DFT results

Within DFT-LDA, Sr2TlInBr5Cl (No. 1) (remark: doubtful: it includes the strain energy of another functional's geometry) is found to have a ΔE_mix vs. R3 Sr2TlInBr6 and R3 Sr2TlInCl6 of 0.518 meV per atom. Within hybrid DFT (HSE06), Sr2TlInBrCl5 (No. 1) (remark: doubtful: it includes the strain energy of another functional's geometry) is found to have a ΔE_mix vs. R3 Sr2TlInBr6 and R3 Sr2TlInCl6 of 0.746 meV per atom.